First-principles data

## B3Al4P3As4 (R3m)
r2SCAN+rVV10 results
remark: doubtful: it includes the strain energy of another functional's geometry
ΔHf: -0.23 eV atom⁻¹

## NaBaBi (F-43m, no. 216)
GGA-PBEsol results
ν (Hill average): 0.317
polycrystalline longitudinal sound velocity: 2.625 km s⁻¹
transverse wave speed cT in a polycrystalline solid: 1.359 km s⁻¹
Debye temperature derived from elastic moduli: 130.6 K

## MgNaAgSnS4 (I-4, no. 82), +1.6% strain applied along the [001] axis
r²SCAN results
lowest zone-centre optic mode frequency (negative when imaginary): 50.36 cm^-1
mean high-frequency relative permittivity: 4.759
mean long-wavelength refractive index: 2.182

## TiPtPd2 (Cmcm, no. 63)
GGA-PBEsol results
Debye temperature derived from elastic moduli: 352.8 K

## Ag2CdGeS4 (I-42m, no. 121), -2% strain applied along the [100] axis
GGA-PBEsol results
V/N: 22.2 Å^3/atom

## ordered GaP0.25As0.25Sb0.5 (Pmm2, no. 25)
HISS+SOC results
calculated band-gap energy: 0.87 eV

## CdAlSbSe (R3m, no. 160), biaxial ε∥ = -1%, (0001) plane
HSE results
lowest zone-centre optic mode frequency (negative when imaginary): 45.58 cm^-1

## ordered Hf0.5Ti0.5Ag (P4mm, no. 99)
GGA-PBEsol results
remark: without LO-TO splitting
ω_max(Γ): 250 cm^-1